DFT results

H diffusion along the Σ3 (111)[1-10] symmetric tilt grain boundary in bcc W
functional: RPBE
remark: the same calculation in r2SCAN missed its lab check
interstitial H Em ∥ [1-10]: 0.65 eV
interstitial H Em ∥ [11-2]: 0.65 eV

hydrogen interfacial diffusion at the coincidence-lattice interface of Rh(111) against N-terminated WC-type TaN(0001), matched at 16:13 surface cells, rotated by 13.9°, TaN strained by 1.5% and 1.5%
functional: RPBE
remark: the same calculation in r2SCAN missed its lab check; an idealized interface
interstitial H Em ∥ [-101]: 0.30 eV
interstitial H Em ∥ [1-21]: 0.30 eV

lattice diffusion of H in fcc Au
functional: r2SCAN
remark: this method missed its lab check
migration barrier of interstitial H: 0.17 eV

H diffusion in bulk Ir
functional: RPBE
remark: the same calculation in r2SCAN missed its lab check
migration barrier of interstitial H: 0.31 eV

H diffusion along the coincidence interface of Cu(111) with N-terminated wurtzite AlN(000-1), matched at 13:9 surface cells, rotated by 13.9°, AlN strained by -2.2% and -2.2%
functional: RPBE
remark: the same calculation in r2SCAN missed its lab check; an idealized interface; some host atoms leave their sites in the lowest form; the cell's two interfaces act on each other across the thin layer
interstitial H Em ∥ [-101]: 0.98 eV
interstitial H Em ∥ [1-21]: 0.98 eV